Relaxed structures from a DFT study of CH3 adsorbed on Al/Ni-terminated NiAl(110) precovered with 3.0 (EtCp) per nm²

They can include metastable forms and reference structures, such as a clean host or a free molecule. Learned potentials proposed many of the starting structures, and made any amorphous part.

A slab (Al56C36H48Ni56), relaxed in rev-vdW-DF2 with the first 56 atoms held:
196
Lattice="14.112 0 0 -4.704 11.6418 0 0 0 25" pbc="T T F"
Ni 0 0 6
Ni 7.056 0 6
Al 4.704 0.832 6
Al 11.76 0.832 6
Ni 2.352 1.663 6
Ni 9.408 1.663 6
Al 0 2.495 6
Al 7.056 2.495 6
Ni 4.704 3.326 6
Ni 11.76 3.326 6
Al 2.352 4.158 6
Al 9.408 4.158 6
Ni 0 4.989 6
Ni 7.056 4.989 6
Al -2.352 5.821 6
Al 4.704 5.821 6
Ni 2.352 6.652 6
Ni 9.408 6.652 6
Al 0 7.484 6
Al 7.056 7.484 6
Ni -2.352 8.316 6
Ni 4.704 8.316 6
Al 2.352 9.147 6
Al 9.408 9.147 6
Ni 0 9.979 6
Ni 7.056 9.979 6
Al -2.352 10.81 6
Al 4.704 10.81 6
Ni 3.528 0 8.037
Ni 10.584 0 8.037
Al 1.176 0.832 8.037
Al 8.232 0.832 8.037
Ni 5.88 1.663 8.037
Ni 12.936 1.663 8.037
Al 3.528 2.495 8.037
Al 10.584 2.495 8.037
Ni 1.176 3.326 8.037
Ni 8.232 3.326 8.037
Al -1.176 4.158 8.037
Al 5.88 4.158 8.037
Ni 3.528 4.989 8.037
Ni 10.584 4.989 8.037
Al 1.176 5.821 8.037
Al 8.232 5.821 8.037
Ni -1.176 6.652 8.037
Ni 5.88 6.652 8.037
Al 3.528 7.484 8.037
Al 10.584 7.484 8.037
Ni 1.176 8.316 8.037
Ni 8.232 8.316 8.037
Al -1.176 9.147 8.037
Al 5.88 9.147 8.037
Ni -3.528 9.979 8.037
Ni 3.528 9.979 8.037
Al 1.176 10.81 8.037
Al 8.232 10.81 8.037
Ni 9.417 1.662 10.011
Al 9.406 4.164 10.002
Al -2.342 5.822 10.034
Al 4.7 5.811 10.023
Ni 2.356 6.658 10.037
Al -0.011 7.482 9.998
Al 4.713 0.825 10.059
Al 11.763 0.84 10.084
Ni 2.361 1.65 10.065
Al 0.011 2.492 10.102
Al 7.05 2.467 10.082
Ni 4.76 3.327 10.066
Ni 11.796 3.316 10.057
Al 2.335 4.146 10.053
Ni 0 4.962 10.06
Ni 7.023 4.961 10.07
Ni 9.424 6.67 10.063
Al 7.09 7.492 10.076
Ni -2.363 8.342 10.079
Ni 4.705 8.309 10.066
Al 2.366 9.124 10.069
Al 9.396 9.135 10.099
Ni 0.016 10.018 10.093
Ni 7.026 9.978 10.093
Al -2.329 10.801 10.095
Al 4.705 10.809 10.066
Ni 2.335 11.594 10.125
Ni 9.406 11.627 10.081
Ni 8.264 3.351 11.925
Ni 3.569 4.988 11.931
Ni 10.569 4.955 11.927
Ni 5.871 6.592 11.908
Ni -1.126 6.651 11.943
Ni 1.121 8.24 11.925
Al 1.218 0.776 12.044
Al 3.552 2.57 12.006
Ni 3.573 9.909 12.005
Al 8.177 10.792 12.049
Ni 10.564 0.008 12.059
Ni 3.565 0.076 12.121
Al 8.296 0.86 12.08
Ni 5.889 1.589 12.067
Ni 12.982 1.628 12.126
Al 10.576 2.504 12.061
Ni 1.217 3.309 12.146
Al 1.202 5.797 12.091
Al 8.245 5.801 12.072
Al -1.15 9.132 12.121
Ni -3.53 9.951 12.093
Al -1.224 4.216 12.188
Al 10.667 7.393 12.174
Ni 8.235 8.297 12.205
Al 5.864 9.052 12.163
Al 3.544 7.393 12.273
Al 1.215 10.687 12.257
Al 5.904 4.126 12.456
C 5.201 0.595 13.902
C 9.801 0.776 13.902
H 5.728 1.599 13.906
H 3.616 10.207 13.893
C 0.383 1.868 14.038
C 8.72 9.355 14.058
C 10.144 9.726 14.136
C 13.057 1.966 14.225
C 4.008 9.203 14.159
C 3.788 0.531 14.255
H 8.762 0.764 14.3
H 0.928 0.956 14.315
H 10.195 1.733 14.293
C 0.961 3.175 14.294
C 8.61 7.945 14.339
H 2.073 8.085 14.268
H 3.201 1.443 14.381
H 6.072 5.516 14.435
C 3.151 8.072 14.438
H 7.949 10.066 14.378
H 5.616 11.607 14.435
C 1.135 11.098 14.543
H 12.444 1.127 14.555
C -1.313 3.328 14.642
H 1.994 3.328 14.609
C 6.045 4.427 14.588
H 9.86 5.317 14.618
H 7.684 7.458 14.637
C -3.281 8.523 14.555
H -3.682 10.69 14.557
C -0.106 4.039 14.721
C 9.932 7.462 14.693
H 2.203 11.049 14.742
H -0.606 6.128 14.822
H -2.216 8.464 14.782
H 11.823 3.708 14.943
H 8.241 3.925 14.874
C 5.207 9.004 14.912
H 1.106 5.768 15.016
H 6.016 9.726 15.013
C 7.202 3.73 15.143
H 3.866 4.194 15.126
H 11.37 5.999 15.21
C -1.065 11.071 15.155
C 4.892 3.856 15.271
C 0.096 5.412 15.287
C 10.276 6.118 15.259
C 0.151 10.422 15.331
C 3.828 7.25 15.369
H 0.546 8.34 15.626
C 5.076 7.819 15.675
H -1.98 10.806 15.683
H 3.437 6.333 15.809
C 6.769 2.77 16.038
C 5.329 2.856 16.114
C 0.379 9.249 16.234
H 6.724 6.567 16.277
H 8.678 1.947 16.523
H 7.347 0.783 16.614
H 4.697 2.207 16.722
C 9.799 5.928 16.706
C 6.018 7.292 16.721
H 2.5 9.584 16.657
C 7.625 1.831 16.834
C -0.062 5.428 16.816
H 8.704 5.971 16.777
H 7.476 8.924 16.789
H -0.547 9.064 16.805
H 10.114 4.944 17.088
H -1.077 5.12 17.11
H 0.119 6.437 17.215
C 1.554 9.439 17.2
H 0.65 4.737 17.291
H 5.431 6.697 17.439
H 10.219 6.705 17.363
C 6.8 8.377 17.464
H 1.68 8.556 17.845
H 1.388 10.316 17.844
H 6.117 9.107 17.925
C 7.511 2.058 18.348
H 7.418 7.937 18.259
H 7.822 3.08 18.612
H 6.473 1.928 18.689
H 8.141 1.349 18.905

A slab (Al56C36H48Ni56), relaxed in rev-vdW-DF2 with the first 56 atoms held:
196
Lattice="14.112 0 0 -4.704 11.6418 0 0 0 25" pbc="T T F"
Ni 0 0 6
Ni 7.056 0 6
Al 4.704 0.832 6
Al 11.76 0.832 6
Ni 2.352 1.663 6
Ni 9.408 1.663 6
Al 0 2.495 6
Al 7.056 2.495 6
Ni 4.704 3.326 6
Ni 11.76 3.326 6
Al 2.352 4.158 6
Al 9.408 4.158 6
Ni 0 4.989 6
Ni 7.056 4.989 6
Al -2.352 5.821 6
Al 4.704 5.821 6
Ni 2.352 6.652 6
Ni 9.408 6.652 6
Al 0 7.484 6
Al 7.056 7.484 6
Ni -2.352 8.316 6
Ni 4.704 8.316 6
Al 2.352 9.147 6
Al 9.408 9.147 6
Ni 0 9.979 6
Ni 7.056 9.979 6
Al -2.352 10.81 6
Al 4.704 10.81 6
Ni 3.528 0 8.037
Ni 10.584 0 8.037
Al 1.176 0.832 8.037
Al 8.232 0.832 8.037
Ni 5.88 1.663 8.037
Ni 12.936 1.663 8.037
Al 3.528 2.495 8.037
Al 10.584 2.495 8.037
Ni 1.176 3.326 8.037
Ni 8.232 3.326 8.037
Al -1.176 4.158 8.037
Al 5.88 4.158 8.037
Ni 3.528 4.989 8.037
Ni 10.584 4.989 8.037
Al 1.176 5.821 8.037
Al 8.232 5.821 8.037
Ni -1.176 6.652 8.037
Ni 5.88 6.652 8.037
Al 3.528 7.484 8.037
Al 10.584 7.484 8.037
Ni 1.176 8.316 8.037
Ni 8.232 8.316 8.037
Al -1.176 9.147 8.037
Al 5.88 9.147 8.037
Ni -3.528 9.979 8.037
Ni 3.528 9.979 8.037
Al 1.176 10.81 8.037
Al 8.232 10.81 8.037
Ni 9.416 1.664 10.013
Al 9.406 4.166 10
Al -2.342 5.822 10.034
Al 4.698 5.813 10.023
Ni 2.353 6.66 10.034
Al -0.013 7.483 9.997
Al 4.711 0.827 10.059
Al 11.762 0.841 10.086
Ni 2.359 1.65 10.066
Al 0.009 2.491 10.104
Al 7.048 2.467 10.082
Ni 4.758 3.329 10.069
Ni 11.795 3.317 10.056
Al 2.335 4.147 10.052
Ni 0 4.962 10.059
Ni 7.021 4.963 10.069
Ni 9.423 6.67 10.064
Al 7.088 7.492 10.074
Ni -2.365 8.341 10.078
Ni 4.704 8.312 10.064
Al 2.365 9.126 10.068
Al 9.394 9.134 10.096
Ni 0.014 10.018 10.094
Ni 7.024 9.976 10.091
Al -2.332 10.801 10.095
Al 4.704 10.812 10.066
Ni 2.334 11.595 10.129
Ni 9.404 11.625 10.081
Ni 8.264 3.355 11.922
Ni 3.563 4.991 11.929
Ni 10.571 4.956 11.926
Ni 5.869 6.595 11.907
Ni -1.127 6.651 11.943
Ni 1.118 8.242 11.923
Al 1.214 0.774 12.045
Al 3.546 2.571 12.007
Ni 3.569 9.912 12.005
Al 8.171 10.789 12.047
Ni 10.56 0.013 12.062
Ni 3.558 0.078 12.12
Al 8.293 0.867 12.085
Ni 5.884 1.59 12.069
Ni 12.983 1.62 12.135
Al 10.577 2.507 12.06
Ni 1.213 3.318 12.141
Al 1.2 5.802 12.092
Al 8.245 5.799 12.072
Al -1.154 9.132 12.12
Ni -3.535 9.945 12.09
Al -1.223 4.216 12.188
Al 10.666 7.392 12.174
Ni 8.23 8.294 12.201
Al 5.859 9.053 12.164
Al 3.541 7.398 12.267
Al 1.211 10.689 12.255
Al 5.905 4.126 12.444
C 5.192 0.588 13.907
C 9.773 0.786 13.906
H 5.72 1.591 13.914
H 3.609 10.217 13.876
C 0.347 1.833 14.041
C 4.008 9.213 14.135
C 8.721 9.345 14.052
C 10.148 9.7 14.131
C 13.026 1.952 14.238
C 3.778 0.522 14.254
H 8.736 0.767 14.311
H 0.882 0.916 14.321
H 10.164 1.744 14.297
C 0.946 3.137 14.283
C 8.595 7.936 14.334
H 2.071 8.098 14.267
H 3.188 1.431 14.381
H 6.066 5.549 14.414
C 3.148 8.09 14.443
H 7.958 10.064 14.373
H 5.594 11.617 14.434
C 1.123 11.085 14.541
H 12.398 1.121 14.56
C -1.325 3.317 14.648
H 1.978 3.27 14.609
C 5.989 4.463 14.571
H 9.803 5.296 14.622
H 7.664 7.459 14.631
C -3.291 8.491 14.554
H -3.669 10.661 14.552
C -0.109 4.015 14.713
C 9.911 7.439 14.693
H 2.19 11.032 14.742
H -0.602 6.104 14.836
H -2.226 8.42 14.783
C 5.21 9.024 14.89
H 11.818 3.711 14.952
H 8.146 3.873 14.951
H 3.781 4.323 15.01
H 1.115 5.74 14.986
H 6.019 9.746 14.977
C -1.079 11.056 15.146
C 7.09 3.724 15.179
C 4.782 3.943 15.205
H 11.331 5.956 15.197
C 0.11 5.385 15.28
C 10.239 6.091 15.257
C 0.136 10.404 15.32
C 3.823 7.287 15.389
H 0.538 8.322 15.602
C 5.076 7.855 15.678
H -1.994 10.788 15.671
H 3.428 6.384 15.854
C 6.58 2.789 16.06
C 5.142 2.935 16.073
C 0.357 9.223 16.216
H 6.708 6.594 16.296
H 8.425 1.866 16.607
H 7.024 0.786 16.684
H 4.459 2.317 16.659
C 9.775 5.912 16.71
C 6.019 7.341 16.729
H 7.501 8.953 16.748
H 2.467 9.576 16.677
C -0.011 5.393 16.812
H 8.681 5.973 16.792
H -0.577 9.029 16.771
C 7.36 1.818 16.894
H 10.078 4.923 17.09
H -1.019 5.084 17.127
H 0.18 6.399 17.212
C 1.515 9.411 17.203
H 0.711 4.698 17.267
H 10.213 6.682 17.362
C 6.822 8.431 17.44
H 5.427 6.773 17.467
H 1.642 8.52 17.835
H 6.154 9.182 17.89
H 1.329 10.275 17.859
H 7.441 8.001 18.241
C 7.22 2.082 18.399
H 6.167 2.022 18.713
H 7.585 3.088 18.654
H 7.791 1.347 18.987

A slab (Al56C36H48Ni56), relaxed in rev-vdW-DF2 with the first 56 atoms held:
196
Lattice="14.112 0 0 -4.704 11.6418 0 0 0 25" pbc="T T F"
Ni 0 0 6
Ni 7.056 0 6
Al 4.704 0.832 6
Al 11.76 0.832 6
Ni 2.352 1.663 6
Ni 9.408 1.663 6
Al 0 2.495 6
Al 7.056 2.495 6
Ni 4.704 3.326 6
Ni 11.76 3.326 6
Al 2.352 4.158 6
Al 9.408 4.158 6
Ni 0 4.989 6
Ni 7.056 4.989 6
Al -2.352 5.821 6
Al 4.704 5.821 6
Ni 2.352 6.652 6
Ni 9.408 6.652 6
Al 0 7.484 6
Al 7.056 7.484 6
Ni -2.352 8.316 6
Ni 4.704 8.316 6
Al 2.352 9.147 6
Al 9.408 9.147 6
Ni 0 9.979 6
Ni 7.056 9.979 6
Al -2.352 10.81 6
Al 4.704 10.81 6
Ni 3.528 0 8.037
Ni 10.584 0 8.037
Al 1.176 0.832 8.037
Al 8.232 0.832 8.037
Ni 5.88 1.663 8.037
Ni 12.936 1.663 8.037
Al 3.528 2.495 8.037
Al 10.584 2.495 8.037
Ni 1.176 3.326 8.037
Ni 8.232 3.326 8.037
Al -1.176 4.158 8.037
Al 5.88 4.158 8.037
Ni 3.528 4.989 8.037
Ni 10.584 4.989 8.037
Al 1.176 5.821 8.037
Al 8.232 5.821 8.037
Ni -1.176 6.652 8.037
Ni 5.88 6.652 8.037
Al 3.528 7.484 8.037
Al 10.584 7.484 8.037
Ni 1.176 8.316 8.037
Ni 8.232 8.316 8.037
Al -1.176 9.147 8.037
Al 5.88 9.147 8.037
Ni -3.528 9.979 8.037
Ni 3.528 9.979 8.037
Al 1.176 10.81 8.037
Al 8.232 10.81 8.037
Ni 9.433 1.661 10.015
Al 9.428 4.164 9.989
Ni 0.011 4.955 10.047
Al -2.335 5.818 10.026
Ni 2.367 6.639 10.05
Ni 9.428 6.674 10.044
Al -0.008 7.475 9.993
Al 4.712 0.812 10.061
Al 11.774 0.833 10.088
Ni 2.356 1.64 10.06
Al 0.013 2.482 10.1
Al 7.062 2.451 10.059
Ni 4.749 3.325 10.067
Ni 11.807 3.311 10.053
Al 2.35 4.145 10.068
Ni 7.037 4.964 10.063
Al 4.708 5.799 10.064
Al 7.07 7.466 10.125
Ni -2.365 8.334 10.075
Ni 4.722 8.276 10.108
Al 2.373 9.121 10.064
Al 9.391 9.127 10.1
Ni 0.012 10.004 10.083
Ni 7.027 9.959 10.097
Al -2.329 10.791 10.097
Al 4.712 10.801 10.065
Ni 2.336 11.591 10.134
Ni 9.409 11.613 10.081
Ni 8.31 3.341 11.893
Ni 10.602 4.948 11.925
Ni -1.136 6.643 11.938
Ni 1.103 8.246 11.921
Al 1.216 0.757 12.042
Al 3.549 2.529 11.994
Ni 3.531 4.955 12.025
Al 8.301 5.792 12.041
Ni 3.568 9.946 12.011
Ni 10.574 0.024 12.065
Ni 3.559 0.051 12.134
Al 8.3 0.872 12.077
Ni 5.894 1.586 12.068
Al 10.604 2.498 12.073
Ni 1.211 3.298 12.131
Al 1.173 5.803 12.084
Ni 5.863 6.53 12.07
Al -1.157 9.125 12.126
Ni -3.532 9.929 12.097
Al 8.174 10.783 12.051
Ni 13.005 1.623 12.153
Al 5.989 4.058 12.185
Al -1.203 4.21 12.184
Al 10.669 7.385 12.17
Al 3.489 7.464 12.188
Ni 8.241 8.291 12.227
Al 5.86 9.057 12.172
Al 1.204 10.689 12.255
H 3.598 10.255 13.811
C 9.821 0.833 13.91
H 5.689 1.584 13.911
H 5.688 6.403 13.934
C 5.194 0.57 13.951
C 0.346 1.815 14.028
C 5.579 5.28 13.998
C 4.029 9.247 14.052
C 8.752 9.344 14.067
C 10.185 9.668 14.143
H 3.329 5.243 14.245
C 3.782 0.481 14.299
H 8.783 0.784 14.308
H 0.871 0.892 14.31
H 10.177 1.812 14.284
C 13.035 1.958 14.268
C 0.974 3.113 14.252
H 2.094 8.142 14.291
H 3.152 1.367 14.38
C 4.286 4.75 14.431
C 8.595 7.939 14.359
H 8.008 10.084 14.386
H 10.374 0.056 14.459
C 3.164 8.171 14.503
H 12.395 1.134 14.581
H 2.011 3.219 14.57
H 9.823 5.276 14.602
C -3.28 8.448 14.583
H -3.608 10.627 14.551
C 1.147 11.099 14.609
C -1.28 3.321 14.702
C -0.057 4.002 14.727
C 6.568 4.49 14.715
H 7.648 4.624 14.652
H 1.024 5.852 14.739
C 9.898 7.421 14.73
H 7.655 7.485 14.668
H -2.216 8.356 14.808
C 5.232 9.136 14.838
H 6.06 9.842 14.843
H 2.219 11.044 14.778
H 11.875 3.735 15.019
H -0.672 6.01 15.174
C -1.055 11.028 15.204
C 4.517 3.712 15.336
C 0.208 5.358 15.302
H 11.283 5.937 15.327
C 10.189 6.064 15.291
C 0.177 10.406 15.391
C 5.919 3.548 15.516
C 3.819 7.496 15.547
H -1.966 10.746 15.729
C 5.089 8.075 15.753
H 0.655 8.346 15.751
H 3.757 3.124 15.853
H 7.618 2.411 16.134
H 3.407 6.672 16.127
C 0.426 9.261 16.326
H 6.064 1.616 16.435
C 6.58 2.592 16.464
H 6.416 6.629 16.599
H 8.501 5.94 16.68
C 9.597 5.851 16.691
C 0.605 5.278 16.785
C 6.061 7.654 16.816
H 6.949 8.307 16.785
H 2.512 9.712 16.804
H 1.506 4.66 16.919
H -0.509 9.049 16.874
H 9.847 4.846 17.067
H 0.816 6.281 17.187
C 1.558 9.535 17.323
H -0.203 4.83 17.383
H 9.989 6.593 17.403
C 6.585 3.115 17.909
H 1.329 10.421 17.934
H 7.127 4.069 17.98
H 1.707 8.68 18
C 5.453 7.672 18.224
H 5.557 3.287 18.264
H 4.593 6.99 18.292
H 5.101 8.681 18.486
H 7.065 2.395 18.589
H 6.192 7.357 18.975

A slab (Al56C36H48Ni56), relaxed in rev-vdW-DF2 with the first 56 atoms held:
196
Lattice="14.112 0 0 -4.704 11.6418 0 0 0 25" pbc="T T F"
Ni 0 0 6
Ni 7.056 0 6
Al 4.704 0.832 6
Al 11.76 0.832 6
Ni 2.352 1.663 6
Ni 9.408 1.663 6
Al 0 2.495 6
Al 7.056 2.495 6
Ni 4.704 3.326 6
Ni 11.76 3.326 6
Al 2.352 4.158 6
Al 9.408 4.158 6
Ni 0 4.989 6
Ni 7.056 4.989 6
Al -2.352 5.821 6
Al 4.704 5.821 6
Ni 2.352 6.652 6
Ni 9.408 6.652 6
Al 0 7.484 6
Al 7.056 7.484 6
Ni -2.352 8.316 6
Ni 4.704 8.316 6
Al 2.352 9.147 6
Al 9.408 9.147 6
Ni 0 9.979 6
Ni 7.056 9.979 6
Al -2.352 10.81 6
Al 4.704 10.81 6
Ni 3.528 0 8.037
Ni 10.584 0 8.037
Al 1.176 0.832 8.037
Al 8.232 0.832 8.037
Ni 5.88 1.663 8.037
Ni 12.936 1.663 8.037
Al 3.528 2.495 8.037
Al 10.584 2.495 8.037
Ni 1.176 3.326 8.037
Ni 8.232 3.326 8.037
Al -1.176 4.158 8.037
Al 5.88 4.158 8.037
Ni 3.528 4.989 8.037
Ni 10.584 4.989 8.037
Al 1.176 5.821 8.037
Al 8.232 5.821 8.037
Ni -1.176 6.652 8.037
Ni 5.88 6.652 8.037
Al 3.528 7.484 8.037
Al 10.584 7.484 8.037
Ni 1.176 8.316 8.037
Ni 8.232 8.316 8.037
Al -1.176 9.147 8.037
Al 5.88 9.147 8.037
Ni -3.528 9.979 8.037
Ni 3.528 9.979 8.037
Al 1.176 10.81 8.037
Al 8.232 10.81 8.037
Ni 9.434 1.659 10.015
Al 9.429 4.163 9.989
Ni 0.011 4.955 10.048
Al -2.334 5.817 10.026
Ni 2.367 6.641 10.048
Ni 9.43 6.673 10.043
Al -0.008 7.475 9.993
Al 4.713 0.812 10.061
Al 11.774 0.831 10.088
Ni 2.357 1.638 10.06
Al 0.014 2.481 10.101
Al 7.063 2.45 10.06
Ni 4.75 3.324 10.066
Ni 11.808 3.31 10.053
Al 2.349 4.144 10.065
Ni 7.039 4.963 10.064
Al 4.71 5.8 10.063
Al 7.071 7.465 10.125
Ni -2.364 8.333 10.076
Ni 4.723 8.276 10.108
Al 2.374 9.12 10.064
Al 9.392 9.126 10.101
Ni 0.013 10.004 10.084
Ni 7.028 9.958 10.097
Al -2.329 10.79 10.098
Al 4.713 10.8 10.066
Ni 2.337 11.591 10.134
Ni 9.41 11.613 10.081
Ni 8.311 3.338 11.893
Ni 10.604 4.947 11.926
Ni -1.134 6.642 11.939
Ni 1.105 8.245 11.92
Al 1.217 0.756 12.043
Al 3.551 2.528 11.993
Ni 3.528 4.954 12.013
Al 8.304 5.791 12.04
Ni 3.57 9.942 12.012
Ni 3.561 0.05 12.134
Ni 10.575 0.021 12.066
Al 8.302 0.869 12.078
Ni 5.895 1.584 12.069
Al 10.605 2.497 12.072
Ni 1.217 3.297 12.133
Al 1.176 5.802 12.085
Ni 5.867 6.526 12.071
Al -1.155 9.124 12.126
Ni -3.531 9.929 12.098
Al 8.176 10.782 12.052
Ni 13.007 1.621 12.152
Al 5.987 4.056 12.187
Al -1.201 4.208 12.186
Al 10.671 7.383 12.17
Al 3.492 7.458 12.192
Ni 8.245 8.289 12.229
Al 5.862 9.054 12.172
Al 1.206 10.688 12.256
H 3.597 10.249 13.815
C 5.196 0.573 13.95
C 9.823 0.826 13.912
H 5.691 1.589 13.911
H 5.702 6.388 13.938
C 0.352 1.817 14.032
C 5.607 5.264 14.006
C 4.027 9.241 14.055
C 8.753 9.339 14.071
C 10.186 9.671 14.145
C 3.784 0.484 14.298
H 8.784 0.781 14.309
H 0.875 0.893 14.314
H 10.182 1.804 14.286
C 13.04 1.962 14.265
C 0.981 3.115 14.257
H 3.358 5.195 14.255
H 2.09 8.138 14.287
H 3.154 1.37 14.379
C 8.604 7.934 14.363
H 8.006 10.076 14.389
H 10.373 0.048 14.461
C 4.323 4.724 14.456
C 3.16 8.163 14.498
H 12.399 1.14 14.581
H 2.017 3.222 14.576
H 7.688 4.633 14.649
H 9.849 5.278 14.604
C -3.274 8.454 14.584
H -3.612 10.631 14.553
C 1.15 11.102 14.608
C -1.276 3.327 14.692
C -0.051 4.006 14.722
C 6.61 4.49 14.723
C 9.91 7.422 14.732
H 7.667 7.475 14.672
H 1.064 5.834 14.763
H -2.209 8.367 14.809
C 5.229 9.123 14.841
H 2.222 11.049 14.778
H 6.057 9.829 14.851
H 11.879 3.743 15.006
H -0.648 6.033 15.114
C -1.052 11.031 15.204
C 0.212 5.365 15.293
H 11.305 5.948 15.33
C 10.21 6.067 15.294
C 4.57 3.694 15.362
C 0.181 10.41 15.392
C 5.977 3.545 15.532
C 3.813 7.482 15.539
C 5.084 8.058 15.749
H -1.963 10.749 15.729
H 0.655 8.349 15.75
H 3.819 3.098 15.883
H 3.399 6.654 16.113
H 7.706 2.462 16.162
C 0.43 9.265 16.326
H 6.179 1.602 16.417
C 6.655 2.597 16.475
H 6.433 6.616 16.566
C 9.619 5.85 16.694
H 8.523 5.932 16.683
C 0.534 5.295 16.794
C 6.058 7.628 16.807
H 6.934 8.298 16.797
H 2.52 9.71 16.794
H -0.503 9.056 16.878
H 1.413 4.658 16.979
H 9.876 4.847 17.07
H 0.749 6.298 17.194
C 1.568 9.536 17.317
H -0.311 4.873 17.357
H 10.007 6.594 17.406
C 6.612 3.089 17.93
H 1.344 10.423 17.929
H 7.116 4.062 18.03
H 1.718 8.68 17.993
C 5.443 7.598 18.212
H 5.572 3.215 18.268
H 4.599 6.894 18.259
H 5.068 8.591 18.498
H 7.106 2.374 18.605
H 6.186 7.279 18.958
